{"formula": "KLiS", "sg": "P4/nmm", "xc": "r²SCAN", "magnetic moment per atom [μ_B/atom]": 0.0}
{"formula": "Na₂InPb intermetallic", "sg": "P4/mmm", "xc": "r²SCAN+rVV10", "photon-energy span of the hyperbolic band [eV]": 0.45, "chroma C*": 4, "perceptual lightness L*": 88, "CIELAB a*": -2, "b*": -4, "lowest plasma energy ħω_p over all polarisations [eV]": 5.24}
{"formula": "Cs2LiLuCl6", "sg": "Fm-3m", "xc": "r²SCAN, of the electrons alone, at long wavelengths", "double refraction": 0.000, "refractive index": 1.700}
{"formula": "Tb2CuO4", "sg": "I4/mmm", "xc": "r²SCAN", "ΔH_f [eV atom⁻¹]": -3.0}
{"formula": "indium monotelluride (InTe)", "sg": "C2/m", "expt.": "InTe (I4/mcm): density 6.29 g/cm³ (298 K)", "xc": "r²SCAN+rVV10", "crystal density [g/cc]": 5.68, "signed distance to the hull of all other phases (positive above) [meV per atom]": 6, "cohesive energy [eV atom⁻¹]": 3.01}
{"formula": "arsenous acid (H₃AsO₃)", "sg": "R3c", "xc": "r²SCAN+rVV10", "magnetic moment per atom [μ_B/atom]": 0.0}
{"formula": "La2O2(SO4)", "sg": "C2/c", "xc": "r²SCAN", "static dielectric constant ε_0": 15}
{"formula": "thallium tantalum sulfide (Tl₃TaS₄)", "sg": "I4̄3m", "xc": "r²SCAN+rVV10", "magnetic moment per atom [μ_B/atom]": 0.0}
{"formula": "HfSbTe", "sg": "Immm", "xc": "the learned potential PET-MAD, at its own relaxed structure and not DFT's", "volume V after geometry optimisation with a machine-learned force field [Å³/atom]": 25.54, "ML-potential energy of formation for structures optimised with the same potential [eV atom⁻¹]": -0.731, "ML-potential decomposition energy (negative if stable, all structures relaxed with the same potential) [meV per atom]": 3}
{"formula": "Rb₂GeCl₆", "sg": "Fm3̄m", "xc": "HSE06", "calculated minimum direct band gap [eV]": 3.26}
{"formula": "RbAlGe2Te6", "sg": "P1", "xc": "r²SCAN+rVV10", "ΔH_f [eV atom⁻¹]": -0.4}
{"formula": "scandium molybdenum silicide (Sc₂Mo₃Si₄)", "sg": "Pnma", "xc": "r²SCAN", "ΔH_f [eV atom⁻¹]": -0.7}
{"formula": "As4Se5I2", "sg": "R-3m", "xc": "r²SCAN+rVV10", "crystal density [g/cc]": 5.49, "signed distance to the hull of all other phases (positive above) [meV per atom]": 42, "cohesive energy [eV atom⁻¹]": 2.73}
{"formula": "barium calcium niobium oxide (BaCaNb₄O₈)", "sg": "P2₁/m", "case": "gap: HSE06, wavelength: 589, thickness: 500", "xc": "r²SCAN with independent particles and HSE06's gap", "polarization-dependent absorption edge shift [eV]": 0.23, "linear absorption coefficient at a wavelength of 589 nm [per μm]": 7.60, "maximum theoretical power conversion efficiency (PCE) of a solar absorber layer 500 nm thick [%]": 26.2, "independent-particle electronic dielectric constant": 7.65}
{"formula": "cesium tin chloride (CsSnCl₃)", "sg": "P6₃/mmc", "xc": "r²SCAN+rVV10", "magnetic moment per atom [μ_B/atom]": 0.0}
{"formula": "thallium bismuth bromide (Tl₃BiBr₆)", "sg": "P4₂/m", "xc": "HSE06", "calculated energy band gap [eV]": 3.2}